Calculated properties

near-interface N_O in an a-Al₂O₃/a-InGaZn₄O₇ stack, 1.0 Å into the amorphous InGaZn4O7 from interface 1, at a site bonded to 1 Al + 2 Ga + 1 Zn / HSE06 hybrid DFT (remark: one site in one model; shallow levels aren't counted; a nearby site is lower; a lower state of another sort isn't counted; includes a wider rearrangement of the stack; a more oxidized form may be more stable) / stable charge with the Fermi level at the VBM of amorphous InGaZn4O7: 5 e / stable charge with the Fermi level at the CBM of amorphous InGaZn4O7: -1 e